## La5O4F7 (space group C2)
r²SCAN results
hole mass (along b): 1.5 m_e
hole mass (along c): 13 m_e
hole mass (along a): 36 m_e